formula; symmetry; case; functional; result
K4InBrCl4; #8; -; HSE06; energy of mixing from K4InBr5 and K4InCl5 in the I4/m structure 3.683 meV/atom
AcFePb2O6; R3; Bi substituting for Pb (site 2 of 2), 1 in 6; r2SCAN; "lattice constant a 5.799 Å; lattice constant c 15.49 Å; mean distance from the doped site to its 6 nearest neighbours 2.377 Å; change in volume per atom -0.923 %"
zinc tantalate (100) surface; #44; 8.4 Å film; HISS; ionization energy 8.54 eV
Sc2SiBr2; C2/m; -; r²SCAN+D3(BJ); calculated band gap 0.00 eV